When BaIn<sub>6</sub>Al<sub>2</sub> in P4/mmm, no. 123 is calculated with DFT (r2SCAN) (remark: doubtful), the density of electronic states g(E) within roughly 0.2 eV on either side of the Fermi level is 0.547 states/eV per atom.
When Rh2In3 in P-3m1 is calculated with vdW-DF-cx, the density of electronic states g(E) within roughly 0.2 eV on either side of the Fermi level is 0.649 states/eV per atom.
We ran DFT (PBEsol) on Fe<sub>2</sub>AsI in R3m, no. 160 (remark: doubtful) and found that its density of electronic states g(E) within roughly 0.2 eV on either side of the Fermi level is 1.029 states/eV per atom.
We ran r2SCAN-L on AgSnBi<sub>2</sub>Te<sub>4</sub> in P2/m, no. 10 (at p = 4 GPa) and found that its density of electronic states g(E) within roughly 0.2 eV on either side of the Fermi level is 0.601 states/eV per atom.
When Pd<sub>2</sub>AgGe in P4/mmm, no. 123 is calculated with PBEsol+SOC, the density of electronic states g(E) within roughly 0.2 eV on either side of the Fermi level is 0.574 states/eV per atom and the average Fermi velocity is 4.866 10⁵ m/s.
When NbCo<sub>4</sub>Mo in C2/m, no. 12 is calculated with DFT (r2SCAN), the density of electronic states g(E) within roughly 0.2 eV on either side of the Fermi level is 0.738 states/eV per atom, the spin polarisation of the electronic states near the Fermi level is -34.44 %, the G<sub>H</sub> is 73.69 GPa, the VRH-averaged elastic modulus E is 196.7 GPa, the maximum site-projected spin moment is 1.496 Bohr magnetons and the polycrystalline Poisson's ratio ν (Hill average) is 0.334.
We ran DFT (PBEsol) on HfPdRuGa in F-43m (on the lattice of HfPdNiGa) and found that its density of electronic states g(E) within roughly 0.2 eV on either side of the Fermi level is 0.633 states/eV per atom, its average Fermi velocity is 4.196 10⁵ m/s, its single-crystal elastic constant C11 is 207.6 GPa, its single-crystal elastic constant C12 is 245.3 GPa and its single-crystal elastic constant C44 is 91.38 GPa.
We ran DFT (PBEsol) on Zr<sub>3</sub>TaC<sub>4</sub> in Pm-3m, no. 221 and found that its density of electronic states g(E) within roughly 0.2 eV on either side of the Fermi level is 0.205 states/eV per atom, its G<sub>H</sub> is 190.9 GPa, its VRH-averaged elastic modulus E is 461.1 GPa, its single-crystal elastic constant C11 is 554.8 GPa, its single-crystal elastic constant C12 is 116.6 GPa and its single-crystal elastic constant C44 is 174.2 GPa.
We ran DFT (r2SCAN) on Pb<sub>3</sub>HgTe<sub>4</sub> in P4/mmm, no. 123 (at p = 4 GPa) (remark: doubtful: the average over energy may be far from the value at the Fermi level itself, and can even change the other way) and found that its density of electronic states g(E) within roughly 0.2 eV on either side of the Fermi level is 0.291 states/eV per atom.
When TiZr<sub>2</sub>C<sub>2</sub> in Immm, no. 71 (constrained to the HfZr<sub>2</sub>C<sub>2</sub> lattice) is calculated with GAM, the density of electronic states g(E) within roughly 0.2 eV on either side of the Fermi level is 0.539 states/eV per atom.
When Ag<sub>4</sub>Au<sub>5</sub>Zn in P2/m, no. 10 (uniaxial strain ∥ [100]: -0.5%) is calculated with r2SCAN+SOC, the density of electronic states g(E) within roughly 0.2 eV on either side of the Fermi level is 0.269 states/eV per atom.
We ran DFT (PBEsol) on L12 FePt3 in Pm-3m (+1.6% uniaxial strain along [111]) (remark: not the ground state) and found that its density of electronic states g(E) within roughly 0.2 eV on either side of the Fermi level is 1.187 states/eV per atom, its average Fermi velocity is 3.026 10⁵ m/s, its spin polarisation of the electronic states near the Fermi level is -42.96 %, its maximum site-projected spin moment is 3.207 Bohr magnetons, its E(ε) − E(0) is 3.438 meV per atom and its tension-positive uniaxial stress is 4.867 GPa. When unstrained FePt3 (Pm-3m) is measured, the ordered moment is 3.3 μB (for Fe).